{"formula": "amorphous In-Zn oxide (In:Zn = 1:3)", "case": "Zn atom (bonded to 4 O at 1.91 to 2.05 Å), defect-free, quenched sample 1", "xc": "LAK on r2SCAN geometries", "remark": "such values missed their lab check; a learned potential made the glass", "C_Q(⁶⁷Zn) [MHz]": 22.1}
{"formula": "BaGe", "sg": "Cmcm", "case": "unit cell chosen so that c < a < b", "xc": "r2SCAN + Boltzmann transport with electron-phonon scattering", "remark": "this method missed its lab check on Hall coefficients for a constant mean free path; so anisotropic that a polycrystal's value can lie far from the mean", "ordinary Hall effect (OHE) coefficient in a weak a-axis magnetic field at 295 K (negative for electrons) [×10⁻¹⁰ m³/C]": -14.3, "ordinary low-field Hall coefficient RH for B ∥ b at 295 K (negative for electrons) [×10⁻¹⁰ m³/C]": 14.6, "initial slope dρ_H/dB of the ordinary Hall resistivity at 295 K for B ∥ c (negative if electron-like) [×10⁻¹⁰ m³/C]": -46.1, "direction-averaged ordinary low-field Hall coefficient RH at 295 K (negative for electrons) [×10⁻¹⁰ m³/C]": -15.3, "phonon-limited μH at 295 K (from directional averages) [cm²/(V s)]": 23}
{"formula": "amorphous HfO2 with 6.7×10¹⁴ OH/cm²", "case": "(cyclopentadienyl)tris(dimethylamido)hafnium adsorbed on a full inhibitor layer of (dimethylamino)trimethylsilane (bound by SiMe3(NMe2) + H* → SiC3H9* + C2H7N; 2.5 per nm²), A = 1.19 nm², P = 10 Pa", "xc": "transition-state theory on ωB97M-V//r2SCAN+rVV10", "remark": "not checked against measurements; one patch of a glass that a learned potential made; with estimated vibrations", "log10 of the equilibrium fractional coverage of the molecular (non-dissociated) precursor state at 250 °C, ignoring its reactions": -6.3}
{"formula": "a-InGaZnO4 model prepared by cooling at 3 K/ps", "case": "Ga atom (bonded to 4 O; 3.39 Å from the defect) at an O vacancy (charge +2; the missing O was bonded to 2 In, 1 Ga and 1 Zn; nearest metals In at 2.4 Å, In at 2.5 Å, Zn at 2.5 Å, Ga at 2.9 Å and Ga at 3.4 Å)", "xc": "HSE06 on r2SCAN geometries", "remark": "such values missed their lab check; a learned potential made the glass", "C_Q (e²qQ/h) of ⁷¹Ga [MHz]": 16.3}
{"formula": "dissociation of adsorbed AlH2F into adsorbed AlH2 and F on Mo(110)", "xc": "harmonic transition-state theory on RPBE//rev-vdW-DF2", "lg(k_fwd/s⁻¹) at 200 °C": 0.0, "lg(k_fwd/s⁻¹) at 300 °C": 2.2, "lg(k_fwd/s⁻¹) at 400 °C": 3.8, "log10(k_rev/s⁻¹) at 300 °C, per site at unit coverages": 10.2, "log10 of the fraction of gas-phase collisions with the surface that lead to reaction at 300 °C": 0.0}
{"formula": "amorphous SiO2 with 4.1×10¹⁴ OH/cm²", "case": "reaction [C4H12NSi]* + Ru(chd)(CO)3 → [C4H12NSi]Ru(chd)(CO)2* + CO (Ru(chd)(CO)3 = tricarbonyl(1,3-cyclohexadiene)ruthenium) at a full inhibitor layer of bis(dimethylamino)dimethylsilane (bound by SiMe2(NMe2)2 + H* → SiC4H12N* + C2H7N; 2.1 per nm²), A = 1.45 nm² per cell", "xc": "ωB97M-V//r2SCAN+rVV10", "remark": "not checked against measurements; one patch of a glass that a learned potential made; the separated products may be too high; the slab has a lower form", "reaction energy from the separated reactants to the separated products [eV]": 0.40}
{"formula": "amorphous In-Ga-Zn oxide (In:Ga:Zn = 4:2:3)", "case": "In atom (bonded to 6 O; 3.96 Å from the defect) at an O vacancy holding one H (charge -1; as H on metal; the missing O was bonded to 3 In and 1 Zn; nearest metals In at 1.9 Å, In at 2.2 Å, In at 2.2 Å, In at 2.4 Å and Zn at 2.9 Å)", "xc": "HSE06 on r2SCAN geometries", "remark": "such values missed their lab check, which had only other elements; a learned potential made the glass; it may ionize in a larger cell; metals trap two of the electrons, and in HSE06 such forms are almost never as stable as charge +1", "quadrupole coupling constant C_Q of ¹¹⁵In [MHz]": 232}
{"formula": "fcc Rh Σ5(001) twist GB with C solute", "case": "interstitially segregated, 1.38 solute atoms per square nanometre", "xc": "DFT (r2SCAN)", "shortest carbon-rhodium distance [angstrom]": 1.98, "Bader-analysis charge state of the carbon solute (negative = electrons gained) [e]": -0.57, "segregation-induced normal expansion of the grain boundary, relative to the undecorated boundary [angstrom]": 0.06}
{"formula": "β-Si3N4", "sg": "P63/m", "case": "Y on Si's site, charge 0, spin 1/2, about Cs symmetry, nucleus: Y with 5 N at 2.08 to 2.84 Å, part of the defect, 2.17 Å from the atom with the most spin", "xc": "hybrid DFT (HSE06)", "remark": "the isotropic part lacks core polarization", "⁸⁹Y Fermi contact coupling a_iso [MHz]": 7.61, "anisotropic ⁸⁹Y hyperfine parameter b (A∥ = a + 2b) [MHz]": -1.98}
{"formula": "surface decomposition of CH3F* to CH3* + F* on the Si termination of NiSi2(111)", "xc": "RPBE//rev-vdW-DF2", "remark": "a structure isn't fully relaxed", "activation energy from the adsorbed reactant [eV]": 0.81, "ETS − E(gas-phase reactant) [eV]": 0.88}
{"formula": "amorphous Y2O3", "case": "reaction Y-O + H2O → Y-OH + H-O of one molecule with one Y-O bond, at one 2.27 Å bond picked for a low product and as typical, with the attacked Y bonded to 7 O, and the leaving O to 4 Y at angles of 93°, 123° and 133° to the bond", "xc": "r2SCAN+rVV10", "remark": "a learned potential made the glass; other bonds change too; the attacked bond doesn't fully break", "zero-point energy correction to the transition-state energy relative to the free gas and the empty glass [eV]": 0.01, "ZPVE contribution to the reaction energy ΔEr (w.r.t. the gas-phase reactant and guest-free glass) [eV]": 0.09}
{"formula": "AbA-BcB-stacked parallel H-MoTe2 bilayer", "case": "4 GPa out-of-plane compression, bottom-to-top site notation, anions capitalized", "xc": "HSE06-D3(BJ) on r2SCAN+rVV10 geometries", "remark": "not checked against measurements", "electrostatic potential jump from the vacuum below to the vacuum above [mV]": -105.9}
{"formula": "clean Si0.75Ge0.25(001)-(2×1) with ain-plane = a_Si (ε = −1.0%)", "case": "reaction SiH3CH3(g) → SiH2CH3* + H* (dissociative adsorption; SiH2CH3 goes to the Ge atom and H to the Si atom) at the two atoms of one dimer (bare Si and bare Ge), A = 2.36 nm² per surface cell", "xc": "transition-state theory on HSE06-D3(BJ)//r2SCAN+rVV10", "remark": "r2SCAN+rVV10 missed its lab check on barriers; one random arrangement of the alloy", "log10[k(800 °C)/s⁻¹], starting from the adsorbed state": 10.0, "log10[k(1000 °C)/s⁻¹], starting from the adsorbed state": 10.4}
{"formula": "zinc blende AlN with Ca on 25% of the cation sites and Hf on 25% of the cation sites", "case": "stress-free, one quasi-random Al24Ca12Hf12N48 cell", "xc": "r2SCAN+rVV10", "effective number of nearest neighbors of Al": 3.9, "mean bond length around Al [angstrom]": 1.922, "effective number of nearest neighbors of Hf": 3.9, "mean bond length around Hf [angstrom]": 2.050, "effective number of nearest neighbors of Ca": 3.9, "mean bond length around Ca [angstrom]": 2.294}
{"formula": "reaction 2 MoOCl4(g) + 7/2 SiH4(g) → MoSi2(s) + MoO2Cl2(g) + 3/2 SiCl4(g) + 7 H2(g)", "xc": "ωB97M(2) with measured sublimation enthalpies and rev-vdW-DF2's formation energy of the solid", "remark": "the same calculation in ωB97M-V missed its lab check", "298 K reaction enthalpy [eV]": -7.10}
{"formula": "Ru(dmpd) adsorbed on Ru(0001)", "case": "dmpd: 2,4-dimethylpentadienyl", "xc": "RPBE//rev-vdW-DF2", "remark": "the same calculation in rev-vdW-DF2 missed its lab check", "formation energy relative to Ru(s), CH4(g) and H2(g) [eV]": 8.16}